{"compound": "NdCuO2", "space_group": "R-3m, rhombohedral", "method": "r²SCAN", "energy separation ΔE to the next valence band [eV]": 0.00}
{"compound": "C4H6AgN3O3S", "space_group": "P-1, triclinic", "method": "r2SCAN+rVV10", "energy separation ΔE to the next valence band [eV]": 0.01}
{"compound": "potassium orthonitrate", "space_group": "Pnma, orthorhombic", "method": "r²SCAN", "energy separation ΔE to the next valence band [eV]": 0.00}
{"compound": "minrecordite CaZn(CO3)2", "method": "r²SCAN", "energy separation ΔE to the next valence band [eV]": 0.17}
{"compound": "Sr3Ga2S6", "space_group": "C2/c", "method": "r²SCAN", "energy separation ΔE to the next valence band [eV]": 0.12}
{"compound": "C12H18N8O6", "space_group": "P-1, triclinic", "method": "r2SCAN+rVV10", "energy separation ΔE to the next valence band [eV]": 0.00}
{"compound": "RhBr2Cl", "space_group": "Fddd", "method": "r2SCAN+rVV10", "energy separation ΔE to the next valence band [eV]": 0.00}
{"compound": "CdIn2Se4", "space_group": "I-42m", "method": "r2SCAN+rVV10", "energy separation ΔE to the next valence band [eV]": 0.00}
{"compound": "Sm3TbO6", "space_group": "R-3, rhombohedral", "method": "r²SCAN", "energy separation ΔE to the next valence band [eV]": 0.00}
{"compound": "Li2PbCeBr8", "space_group": "P-1, triclinic", "method": "r2SCAN+rVV10", "energy separation ΔE to the next valence band [eV]": 0.27}
{"compound": "NaPtIrO4", "space_group": "Imma, orthorhombic", "method": "r²SCAN", "energy separation ΔE to the next valence band [eV]": 0.04}
{"compound": "C4H10N12O8", "space_group": "C2/c", "method": "r2SCAN+rVV10", "energy separation ΔE to the next valence band [eV]": 0.04}
{"compound": "CsBiCdBr6", "space_group": "P312", "method": "r2SCAN+rVV10", "energy separation ΔE to the next valence band [eV]": 0.20}
{"compound": "LaHPo", "space_group": "P-6m2, hexagonal", "method": "r²SCAN", "energy separation ΔE to the next valence band [eV]": 0.00}
{"compound": "Sr2GeTe4", "space_group": "Ama2, orthorhombic", "method": "r2SCAN+rVV10", "energy separation ΔE to the next valence band [eV]": 0.00}
{"compound": "C6H6NBr", "space_group": "P2_1/m, monoclinic", "method": "r2SCAN+rVV10", "energy separation ΔE to the next valence band [eV]": 0.10}